Formula	Symmetry	System	Functional	Remark	Result
Mg3LaHf2	P4/mmm	-	SevenNet-l3i5 (machine-learned potential)	-	volume 24.3 Å³/atom
AlGa2N2Sb	P6_3mc	-	r2SCAN+rVV10	-	volume 16.3 Å³/atom
W3VS6Se2	P3m1	at 4 GPa	r2SCAN+D3(BJ)	-	lattice constant a 3.165 Å; lattice constant c 23.89 Å; density 7.633 g/cm³; mean distance to the nearest neighbour 2.397 Å; shortest distance from S to its first shell of neighbours 2.318 Å; longest distance from S to its first shell of neighbours 2.399 Å
Au3C6N6NaPd	P312	at 16 GPa	TPSS	doubtful: the average over energy may be far from the value at the Fermi level itself, and can even change the other way	density of states within about 0.4 eV of the Fermi level 0.334 states/eV per atom